When La2CdAl7 (P4mm, tetragonal) is calculated with HSE (remark: doubtful: the average over energy may be far from the value at the Fermi level itself, and can even change the other way), the density of electronic states g(E) within roughly 0.2 eV on either side of the Fermi level is 0.362 states/eV per atom.
When ScNbRu4 (F-43m) (on the lattice of ScNbCo4) is calculated with PBEsol+SOC, the density of electronic states g(E) within roughly 0.2 eV on either side of the Fermi level is 0.917 states/eV per atom.
When Sr2Ag (I4/mmm, tetragonal) is calculated with LDA (remark: doubtful), the density of electronic states g(E) within roughly 0.2 eV on either side of the Fermi level is 0.910 states/eV per atom.
When RuPt (P4/mmm, tetragonal) (with the lattice vectors of CoPt) is calculated with LDA, the density of electronic states g(E) within roughly 0.2 eV on either side of the Fermi level is 1.104 states/eV per atom and the average band velocity magnitude at EF is 5.956 10⁵ m/s.
When ZrRhNiCu (Pmmm) is calculated with GGA-PBEsol, the density of electronic states g(E) within roughly 0.2 eV on either side of the Fermi level is 0.312 states/eV per atom and the average band velocity magnitude at EF is 2.912 10⁵ m/s.
We ran TPSS on orthorhombic osmium diboride (Pmmn, orthorhombic) (ε_biax = +1% in the (001) plane) and found that its density of electronic states g(E) within roughly 0.2 eV on either side of the Fermi level is 0.205 states/eV per atom, its elastic strain energy is 3.695 meV per atom and its mean in-plane normal stress in the tension-positive convention is 6.517 GPa.
When CoSi (C2/m) is calculated with SCAN, the density of electronic states g(E) within roughly 0.2 eV on either side of the Fermi level is 0.702 states/eV per atom and the average band velocity magnitude at EF is 3.747 10⁵ m/s.
When Ta5V (Cmmm) (+2.25% biaxial strain in the (010) plane) is calculated with WC, the density of electronic states g(E) within roughly 0.2 eV on either side of the Fermi level is 1.521 states/eV per atom.